First-principles data

At the PBEsol level, a two-dimensional (2D) nanosheet of AlB<sub>3</sub>P<sub>4</sub> (remark: doubtful: the cell and its end members may not have kept one structure) shows a mixing energy relative to isostructural BP and AlP sheets of 196.4 meV/atom.